{"compound": "gaseous CF3O⁻", "system": "singlet, anion of: trifluoromethoxy radical", "method": "ωB97X-D3(BJ)", "partial charge per F atom (Hirshfeld) [e]": -0.22, "Hirshfeld charge on C [e]": 0.14, "Hirshfeld charge on O [e]": -0.48}
{"compound": "gaseous C6F6", "system": "name: hexafluorobenzene", "method": "ωB97X-D3(BJ)", "partial charge per F atom (Hirshfeld) [e]": -0.04, "partial charge per C atom (Hirshfeld) [e]": 0.04}